Simulation summary

crystal  case  theory  remark  molecular adsorption energy, E(surface + molecule) − E(surface) − E(molecule) [eV]
a-SiO2 slab with 4.1 surface OH per nm²  AlCl3 adsorbed, 1.45 nm² surface unit cell  optB88-vdW//r2SCAN+rVV10  not checked against measurements; one patch of a glass that a learned potential made; the reference surface relaxed to a lower form; the slab has a lower form  -1.81
W(110) (clean surface)  isopropanol adsorbed, 1.13 nm² surface unit cell  optB88-vdW//r2SCAN+rVV10  not checked against measurements  -1.09
Ru(0001) (clean surface)  tricarbonyl(trimethylenemethane)ruthenium adsorbed on a full inhibitor layer of ethanol (bound by EtOH → C2H5O* + ½ H2; 5.7 per nm²), 1.57 nm² surface unit cell  rev-vdW-DF2//r2SCAN+rVV10  not checked against measurements; it binds more strongly between the inhibitors  -0.37
amorphous Si3N4 with 4.3 NH2 and 4.3 NH per nm²  (dimethylamino)trimethylsilane adsorbed, 1.16 nm² cell  r2SCAN+rVV10  not checked against measurements; one patch of a glass that a learned potential made; the slab has a lower form  -0.71
a-TiO2 slab with 4.1 surface OH per nm²  MoO2Cl2 adsorbed on a full inhibitor layer of (dimethylamino)trimethylsilane (bound by SiMe3(NMe2) + H* → SiC3H9* + C2H7N; 3.4 per nm²), 1.46 nm² surface unit cell  r2SCAN+rVV10  not checked against measurements; one patch of a glass that a learned potential made  -0.46